We ran WC on Pb4Mg4S7Se [Cm] (+0.5% biaxial strain in the (100) plane) and found that its hole mass (harmonic mean over directions) is 0.385 m_e. We ran PBE on a two-dimensional crystal of SrGeO₂ and found that its hole mass (harmonic mean over directions) is 1.656 m_e. When In3AlP3As [P3m1] (-0.75% uniaxial strain along [0001]) is calculated with PBEsol, the hole mass (harmonic mean over directions) is 0.164 m_e, the energy relative to the unstrained cell is 0.524 meV/atom and the uniaxial stress, positive in tension is -0.891 GPa. When Li3SbO4 [I4/mmm] is calculated with PBEsol, the hole mass (harmonic mean over directions) is 1.231 m_e. We ran PBE+D3(BJ) on trigonal Cd₃Pb₃Se₂Te₄ [P3m1, trigonal] (remark: doubtful) and found that its hole mass (harmonic mean over directions) is 0.363 m_e. We ran GFN1-xTB (tight binding) on orthorhombic ordered Ge₀.₀₆₂₅Si₀.₉₃₇₅ [Amm2, orthorhombic] ((010) biaxial strain, ε = +1%) and found that its hole mass (harmonic mean over directions) is 0.301 m_e, its energy relative to the unstrained cell is 2.260 meV/atom and its mean in-plane stress, positive in tension is 1.621 GPa. When triclinic In₈GeSiO₁₆ [P1̄, triclinic] is calculated with TPSS (remark: doubtful), the hole mass (harmonic mean over directions) is 5.541 m_e. When monoclinic Na₆BiSbO₈ [P2, monoclinic] ((100) biaxial strain, ε = -4.5%) is calculated with PBEsol (remark: doubtful), the hole mass (harmonic mean over directions) is 4.180 m_e. We ran LDA on tetragonal Sr₂HfTiO₆ [I4/m, tetragonal] (remark: doubtful) and found that its hole mass (harmonic mean over directions) is 2.122 m_e. When cubic TiSiO₄ [F4̄3m, cubic] (under 6 GPa) is calculated with PBEsol (remark: doubtful), the hole mass (harmonic mean over directions) is 1.601 m_e. We ran LDA on a two-dimensional crystal of PbBr₂ (remark: doubtful) and found that its hole mass (harmonic mean over directions) is 2.697 m_e. We ran PBEsol on Sc3In2GaN6 [P3m1] and found that its hole mass (harmonic mean over directions) is 0.447 m_e. When orthorhombic Ba₅P₄ [Pnma, orthorhombic] (+1.6% axial strain in the [001] direction) is calculated with PBEsol, the hole mass (harmonic mean over directions) is 0.676 m_e, the energy relative to the unstrained cell is 1.453 meV/atom and the uniaxial stress, positive in tension is 0.918 GPa. When trigonal Mo₂SSe₂Te [P3m1, trigonal] ((0001) biaxial strain, ε = -1.5%) is calculated with PBEsol, the hole mass (harmonic mean over directions) is 1.250 m_e. We ran PBEsol on orthorhombic Zn₅SSe₂Te₂ [Imm2, orthorhombic] and found that its hole mass (harmonic mean over directions) is 0.213 m_e. We ran PBEsol on SnGeSi2O8 [Pmmm] and found that its hole mass (harmonic mean over directions) is 1.427 m_e.